DFT (r2SCAN) predicts that hexagonal RuZn2Si (P63/mmc, hexagonal) has a calculated band gap Eg of 0.00 eV.
optPBE-vdW predicts that the (11-20) surface of SrRhZnIn (R3m) (6.6 Å film) has a near-Fermi-level density of states (DOS, window half-width ≈ 0.2 eV) of 0.617 states/eV per atom.
DFT (PBEsol) predicts that Hg_Al (site 1 of 2) in tetragonal CuAl3 (I4/mmm, tetragonal) (1 in 24) has a near-Fermi-level density of states (DOS, window half-width ≈ 0.4 eV) of 0.364 states/eV per atom.
PBEsol+DMFT predicts that neutral Mn_Hf in cubic HfTiMn4 (F-43m, cubic) (24-atom cell) has a largest local d moment surviving at long times in the paramagnet of 3.262 μB and a largest unscreened (instantaneous) d-shell local moment of 3.498 μB.
DFT (r2SCAN) predicts that the (110) surface of Pt2Ni8Ga (C2/m) (10.4 Å film) has a magnetization M of 0.54 μ_B/atom.
DFT (PBEsol) gives the (110) surface of orthorhombic NaAlF4 (Cmcm, orthorhombic) (7.1 Å film) an ionization potential of 8.17 eV.
OFR2 predicts that Cr substituting for Mo in Mo3Al2C (P4132) (1 in 12) has a near-Fermi-level density of states (DOS, window half-width ≈ 0.4 eV) of 0.626 states/eV per atom, a spin polarization near the Fermi level of 6.31 %, a total spin moment per cell of 2.056 μB and a highest spin magnetic moment among all atomic sites of 1.945 μB.
PET-OMat-S (machine-learned potential) gives neutral V_Te in orthorhombic Sc5Ge2Te2 (Cmce, orthorhombic) (36-atom cell, from the pure elements) an E_form of 3.65 eV.
DFT (r2SCAN) predicts that neutral V_N (site 2 of 4) in tetragonal Zr8CN7 (P4/mmm, tetragonal) (32-atom cell) has an average displacement of first-nearest-neighbor atoms away from the defect site of 0.045 Å and a maximum displacement of a host atom from its unrelaxed position of 0.068 Å.
hybrid DFT (HSE06) gives a neutral In vacancy in Sr5InGe2 (Fmmm) (32-atom cell, from the pure elements) (remark: doubtful: it includes the strain energy of another functional's geometry) an E_form of 0.99 eV.
hybrid DFT (HSE06) gives monoclinic GaNbO4 (P2/c, monoclinic) a calculated lowest direct band-gap energy E_dir of 4.898 eV.
r²SCAN+SOC predicts that neutral V_Rh in tetragonal SrRhGe2Si (I4mm, tetragonal) (45-atom cell) has a near-Fermi-level density of states (DOS, window half-width ≈ 0.4 eV) of 0.342 states/eV per atom.